DFT results

Task: estimate the LAK with a full core hole on r2SCAN geometries result for an O atom (of a hydroxyl; neighbours Ga at 1.88 Å (which has 4 O), In at 2.12 Å (6 O); H at 0.994 Å; 0.99 Å from the defect) at interstitial H (charge +1; as a hydroxyl; nearest metals Ga at 2.5 Å, In at 2.7 Å, In at 2.7 Å, Ga at 2.8 Å and In at 3.1 Å) in amorphous InGaO_x (In/Ga = 1/1) (broadening of 1 eV, energy axis shifted so the ZnO peak matches experiment) (remark: not checked against measurements; a learned potential made the glass).
Answer: O K-edge σ_abs at peak 1 of 2 0.93 Mb and O K-edge XANES peak height (absolute cross section, 2nd of 2 peaks) 1.42 Mb

Q: What does r2SCAN+rVV10 give for a polar tetragonal (P4mm) PbZr0.5Ti0.5O3(001) slab between the (001) faces of two short-circuited nickel electrodes (16 cation planes thick, ending in (Zr,Ti)O2 below and PbO above, ordered alloy, fcc Ni strained to fit the film, single domain, polarized away from the top interface) (remark: not checked against measurements; an interface reacted)?
A: The mid-film strain along the film normal, referenced to bulk with identical in-plane lattice constants is -0.9 %.

Q: What does optB88-vdW on rev-vdW-DF2 geometries give for an ordered monolayer of the thiol C6H6S (R-SH → RS* + ½ H2, R = phenyl) on bare Al(111) (remark: not checked against measurements; a thicker slab binds a little more weakly; a small difference, which magnifies errors)?
A: The ΔE_rxn per additional molecule for a coverage change from 3.63 to 4.15 nm⁻² (exothermic if negative) is -1.3 eV and the ΔE_rxn per additional molecule for a coverage change from 4.15 to 4.84 nm⁻² (exothermic if negative) is -0.8 eV.

Q: What does harmonic transition-state theory on r2SCAN+rVV10//rev-vdW-DF2 give for the reaction SiHCl3* → SiHCl2* + Cl* on Ni-terminated δ-Ni2Si(100) (axes b < a < c) precovered with 13.4 Si per nm² (lateral cell area: 1.05 nm²) (remark: the same calculation in rev-vdW-DF2 missed its lab check on clean surfaces' barriers)?
A: The log10 k_fwd (s⁻¹) at 200 °C is 6.7, the log10 k_fwd (s⁻¹) at 300 °C is 7.6, the log10 k_fwd (s⁻¹) at 400 °C is 8.3 and the log10 of the reaction probability per gas-surface collision at 300 °C is -4.4.

Q: What does r2SCAN give for an O atom (bonded to 1 In and 2 Ga; 2.86 Å from the defect) at an O vacancy (charge +2; the missing O was bonded to 1 In and 2 Ga; nearest metals Ga at 2.2 Å, Ga at 2.4 Å, Ga at 2.8 Å, Ga at 2.8 Å and In at 2.9 Å) in amorphous InGaO_x (In/Ga = 1/5) (remark: such values missed their lab check; a learned potential made the glass; the sign means little, as η is near 1)?
A: The C_Q(¹⁷O) is 4.73 MHz and the quadrupole asymmetry parameter η is 0.90.

Task: estimate the transition-state theory with Eckart tunneling on ωB97M-V//ωB97X-D3(BJ) result for the gas-phase ligand-exchange reaction MoI4 + BCl3 → MoClI3 + BCl2I (remark: not checked against measurements).
Answer: log10 k_HPL at 100 °C (k in cm³/molecule/s) -19.7, log10 k_HPL at 200 °C (k in cm³/molecule/s) -18.5, log10 k_HPL at 300 °C (k in cm³/molecule/s) -17.8 and log10 k_HPL at 400 °C (k in cm³/molecule/s) -17.2

Task: estimate the RPBE ΔSCF on r2SCAN+rVV10 geometries result for a Ge atom (in GeH3; bonded to 3 H, and to 4 Cu of the surface) of reacted GeH4 (split into GeH3 (on Cu) and H (on Cu)) on Cu(100) (clean surface) (0.99 nm⁻² coverage) (remark: not checked against measurements; a 3p hole stands in for the 3d one; other products may be lower).
Answer: E_B(Ge 3d5/2) + Φ(adsorbate-free surface) − E_B(Ge 3d5/2 of Ge bonded to 4 H in gas-phase GeH4) -2.79 eV

Task: estimate the DD-r2SCAN result for a Bi-for-Al substitution in rhombohedral LaAlO3 (most stable geometry for each charge state) (remark: rough, as the host's stress is far from linear; not checked against measurements).
Answer: Ω_rel at q = 0 30.8 Å³, dE_f/dε for biaxial strain in the (001) plane, tension positive, q = 0 -818 meV/% and dE_f/dε (uniaxial stress ∥ [100], tensile ε > 0, q = 0) -192 meV/%

Task: estimate the r2SCAN+rVV10 result for layered hexagonal phase of AlN containing calcium at 16.7% and silicon at 16.7% of the cation sites, constrained to stay flat (+2% biaxial strain relative to the wurtzite phase's (0001) plane, one Al32Ca8Si8N48 SQS cell).
Answer: Bader charge of Al (average) 2.51 e, Bader charge of Ca (average) 1.38 e, Bader charge of Si (average) 3.11 e and Bader charge of N (average) -2.42 e

Task: estimate the PBEsol result for the band of the O-H stretch of weakly hydrogen-bonded OH bonded to three In (one mode per cell) at the reacting site after the step O-H* + HfCl4 → O-HfCl3* + HCl on hydroxylated bixbyite In2O3(111), with 3.4 bridging OH per nm² (1.8 nm² cell) (remark: the product may have lower forms).
Answer: average bond length for the stretching mode 0.988 angstrom

Task: estimate the r2SCAN+rVV10 result for the etch step *OH + *OH → *O + H2O(g) (H2O forming from OH and a neighbouring OH; once the site has reacted with 2 HCl) on bare amorphous Al2O3 (at a site with one O that starts bonded to H at 0.97, Al at 1.85, Al at 1.88 and Al at 2.40 Å, whose 0.97 Å bond breaks, 1.11 nm² cell) (remark: one patch of a glass that a learned potential made; the initial surface may have a lower form).
Answer: zero-point correction to the activation barrier 0.00 eV and ΔZPE of reaction to the separated products -0.10 eV

Q: What does transition-state theory on RPBE//r2SCAN+rVV10 give for the etch step (*Si)GeCl3 → *SiCl + GeCl2(g) (GeCl2 leaving; once the site has reacted with 2 HCl) on chlorine-passivated Si0.5Ge0.5(100)-2×1 surface with a single Cl bonded to every dimer atom (at the Ge initially coordinated to three Cl (2.15, 2.15, 2.15 Å) and one Si (2.43 Å), cleavage of its 2.15 and 2.43 Å bonds, 1.22 nm² surface cell) (remark: r2SCAN+rVV10 missed its lab check on barriers; includes the strain of a crowded layer; one random arrangement of the alloy)?
A: The log₁₀ k at 25 °C (barrier crossing, k in s⁻¹) is 2.4, the log₁₀ k at 250 °C (barrier crossing, k in s⁻¹) is 6.9 and the log₁₀ k at 600 °C (barrier crossing, k in s⁻¹) is 9.3.

Q: What does HSE06 give for F on O's site in amorphous In-Zn oxide (In:Zn = 2:1) (mean over sites) (remark: a learned potential made the glass; not checked against measurements; the sites that gave a value needn't be typical; some of the neutral vacancies are shallow in r2SCAN, and may ionise in a larger cell)?
A: The Fermi level, counted upwards from the conduction band minimum, at which the ion takes two electrons and parts into a neutral O vacancy and a distant ion (charge +1) is 0.88 eV.

Q: What does HSE06-D3(BJ)//r2SCAN+rVV10 give for the reaction Si2H6(g) → SiH3* + SiH3* (dissociative adsorption; SiH3 goes to the In adatom and SiH3 to the In rest atom) at an adatom and the nearest rest atom (bare In and bare In) on 2×2 In adatom structure of clean InN(0001) (lateral cell area of 1.30 nm²) (remark: r2SCAN+rVV10 missed its lab check on barriers; a lower path may exist; its electronic state is in doubt; the surface has already gained unpaired spins)?
A: The E_a from the adsorbed state is 1.11 eV and the E_a,overall (largest energy increase from any state to a later one) is 1.11 eV.

Task: estimate the r2SCAN result for an O atom (bonded to 2 In and 1 Ga; 3.15 Å from the defect) at two interstitial H from a split H2 (charge 0; as one H on metal and a hydroxyl; the metals nearest to either H are Zn at 1.6 Å, Zn at 1.9 Å, Ga at 2.3 Å, Zn at 2.5 Å and In at 2.7 Å) in amorphous InGaZnO_x (In/Ga/Zn molar ratio 3/1/2) (remark: such values missed their lab check; a learned potential made the glass; includes a lasting rearrangement of the glass).
Answer: C_Q(¹⁷O) 3.80 MHz and quadrupole asymmetry parameter η 0.23

Q: What does HSE06 ΔSCF on r2SCAN+rVV10 geometries give for a C atom (in C4H12N2Zr; bonded to 3 H and N; one of 4 alike) of the adsorbed product of the step O-H* + O-Zr(NMe2)3* → (O)2Zr(NMe2)2* + HNMe2 (earlier: Zr(NMe2)4 binds at O-H and loses NMe2 as HNMe2) on a-InGaZnO4 functionalized with OH at 6.9 groups/nm² (0.86 nm⁻² coverage) (remark: its lab check passed, but had no case like this; one small patch, and a learned potential made the glass; the surface is metastable, as it has a lower form; the product may have lower forms)?
A: The binding energy E_b of the carbon 1s level with respect to the vacuum level of the surface without adsorbates (calibrated to one measured line) is 290.13 eV.

Q: What does DD-PBE0 on HSE06 geometries give for a vanadium-for-Zr substitution in monoclinic ZrO2 in P21/c, No. 14 (charge 0, spin 1/2, about C1 symmetry, nucleus: Zr with 7 O at 2.07 to 2.28 Å, 3.31 Å from the atom with the most spin) (remark: hardly checked against measurements for such a metal; the isotropic part lacks core polarization)?
A: The ⁹¹Zr dipolar hyperfine term T (A∥ = a_iso + 2T) is -0.79 MHz.

Q: What does HSE06 give for O_i in the interfacial region of SiO2 on Si(111) (0.5 Å inside the Si at interface 2, bonds to 2 Si in the 0 charge state and to 2 Si in the -2 charge state, Fermi level at Si VBM, against molecular O2) (remark: one site in one model; not checked against measurements)?
A: The formation energy of the defect with charge q = 0 is -3.15 eV.

Task: estimate the PBEsol result for F diffusion along the Σ17 (530)[001] symmetric tilt grain boundary in bcc W (remark: the same calculation in r2SCAN missed its lab check).
Answer: Q = E_f + E_m along [001] (E_f = 0 if no defect must form) 0.62 eV, Q = E_f + E_m along [3-50] (E_f = 0 if no defect must form) 1.67 eV, minimum activation energy over directions, referenced to bulk diffusion -0.42 eV and E_a,gb(min) − E_a,bulk + ΔE_seg -3.25 eV

Task: estimate the rev-vdW-DF2 result for the reaction Hf(CH3O)(MeCp)2(CH3)* + H* → Hf(CH3O)(MeCp)2* + CH4* on Hf/N-terminated HfN(100) (remark: the barrier may be far too high, as the path may not begin at the reactant's lowest pose).
Answer: Hf-C bond length in the transition state (breaking bond) 3.75 angstrom, length of the forming C-H bond in the transition state 1.51 angstrom, rigid-slab imaginary frequency at the first-order saddle point, given as a positive number 751 1/cm, Bader charge on the adsorbate in the transition state (net) -0.48 e and E_ZPE(TS) − E_ZPE(IS) 0.10 eV

Q: What does optB88-vdW on rev-vdW-DF2 geometries give for an ordered monolayer of the phosphonic acid C18H39O3P (R-PO(OH)2 → RPO3H* + ½ H2, R = octadecyl) on unmodified ruthenium (0001) (4.54 × 10¹⁴ molecules/cm², 2 per cell) (remark: not checked against measurements; noisy by about 0.05 eV)?
A: The bare-surface work function Φ_0 is 5.31 eV.

Task: estimate the ωB97M-V//ωB97X-D3(BJ) result for TiF4 + CH3C(O)OH → Ti(CH3C(O)O)F3 + HF (protonolysis, gas phase) (remark: this method missed its lab check on activation energies; the saddle lies below the separated products).
Answer: enthalpy barrier at 298 K with respect to the free reactants on the singlet potential energy surface 16.1 kJ mol⁻¹

Task: estimate the rev-vdW-DF2 result for F at the coincidence interface of Ru(0001) with two sheets of graphene (one solute atom per 0.82 nm², matched at 13:16 surface cells, rotated by 13.9°, graphene strained by -1% and -1%) (remark: the same calculation in r2SCAN missed its lab check; an idealized interface, with no sites tried inside the graphene).
Answer: change in Griffith work of interfacial separation per solute atom (Rice-Wang, negative if embrittling), solute on the ruthenium fracture surface -1.72 eV

Task: estimate the LAK on r2SCAN geometries result for a Ga atom (with a share of the trapped electrons; neighbours O at 1.81, 1.91 and 1.95 Å; nearest metal In at 2.57 Å; 3.46 Å from the defect) at interstitial H (charge -1; as a hydroxyl; nearest metals Ga at 2.3 Å, Zn at 2.5 Å, Zn at 2.8 Å, Ga at 2.9 Å and In at 2.9 Å) in amorphous InGaZnO_x (In/Ga/Zn molar ratio 2/3/1) (remark: such values missed their lab check; a learned potential made the glass; it may ionize in a larger cell; metals trap two of the electrons, and in HSE06 such forms are almost never as stable as charge +1).
Answer: ⁷¹Ga QCC (C_Q) -27.4 MHz and quadrupole asymmetry parameter η 0.85